Simulation summary

At the r2SCAN+rVV10 level, a polar o-phase (Pca21) ZrO$_{2}$ (100) film with 6 layers of metal ions and vacuum on both sides (Nd-doped in the outermost cation plane, 2 Zr replaced and 1 O removed per 1×2 cell of 51 Å², no adsorbates, polar axis c) (remark: this method missed its lab check; the doped film is only metastable; the doped film is only metastable with the dopants in the middle) shows an E$_{seg}$ relative to the middle of the film (negative means favorable) of -0.845 eV per Nd.